DFT results

PtCaP (P63/mmc)
functional: r²SCAN+SOC
average DOS within approximately ±0.2 eV of the Fermi level: 0.462 states/eV per atom

Hg2Mn2SeTe3 (P3m1)
functional: rSCAN
remark: not the ground state
magnetization M: 1.25 Bohr magnetons per atom